When a neutral silicon-site vacancy (V$_\text{Si}$) (site 6 of 14) in GeSi$_{14}$C [P3m1, trigonal] (48 atoms per supercell) is calculated with GFN1-xTB (tight binding), the DOS near E$_{F}$ (about ±0.4 eV) is 0.162 states/eV per atom.
We ran GGA-PBE on SiCO4 [Cc] and found that its volume is 11 Å³/atom.